{"formula": "(110) NbNiAl2 surface", "sg": "P4/mmm", "case": "8.0 Å thin film", "xc": "DFT (r2SCAN)", "γ_surf [J/m2]": 1.93}
{"formula": "Hf3MoN4", "sg": "C2/m", "xc": "SOGGA", "density of electronic states g(E) within roughly 0.4 eV on either side of the Fermi level [states/eV per atom]": 0.411}
{"formula": "Sc2TiN3", "sg": "I4/mmm", "case": "phosphorus-for-nitrogen substitution (next to 5 Sc and 1 Ti), site fraction 1/15", "xc": "PBEsol+DMFT", "max. long-lived d moment (PM state) [μB]": 0.088, "largest equal-time local magnetic moment of any d shell [μB]": 1.428}
{"formula": "ScSbSe2Te", "case": "sulfur-for-tellurium substitution (next to 3 Sb) in a sheet, site fraction 1/6", "xc": "DFT-PBEsol", "substitution energy E_sub [eV]": -0.34}
{"formula": "FeZn", "sg": "P4/mmm", "xc": "DFT (r2SCAN)", "net spin moment [μB per atom]": 1.23}
{"formula": "Y3Zn2Ga4", "sg": "C2/m", "case": "tantalum-for-yttrium substitution (site 2 of 2), site fraction 1/9", "xc": "vdW-DF3-opt1", "density of electronic states g(E) within roughly 0.4 eV on either side of the Fermi level [states/eV per atom]": 0.473}
{"formula": "wurtz-stannite MgCu2SiS4", "case": "tungsten-for-copper substitution, site fraction 1/8", "xc": "RS-DDH", "remark": "doubtful", "computed widest band gap in the vicinity of the Fermi level [eV]": 1.260, "experimental value": "undoped MgCu2SiS4 (orthorhombic, Pmn21): band gap 3.2 eV"}
{"formula": "Ca2Nb4Ir3Pt", "sg": "Amm2", "xc": "PET-OMAD-S (machine-learned potential)", "atomic volume [Å^3/atom]": 20.4}